Calculated properties

compound; space group; method; compression modulus [GPa]
ordered In0.25Al0.75N; Cm, #8; DFT-r2SCAN; 189
Pb3O4; Pbam, #55; DFT-r2SCAN; 43
Ho2RuIr3; P63/mmc; DFT-r2SCAN; 212
Mg2HgSeS2; Cmc21, #36; r²SCAN+rVV10; 57
Zr3TaC2N2; R-3m, #166; DFT-r2SCAN; 271
Na2Se2O7; P-1, #2; DFT-r2SCAN; 30
MgBe2; P6/mmm, #191; DFT-r2SCAN; 75
CuMn2(PO4)2; P-1, #2; r²SCAN+U; 87
Rb5Sb2As2; C2/m; DFT-r2SCAN; 15
Y2Mg3; I4/mmm; DFT-r2SCAN; 44
ZnAlSbTe; Pmn21, #31; DFT-r2SCAN; 52
MoFe2 Laves phase; P63/mmc, #194; DFT-r2SCAN; 201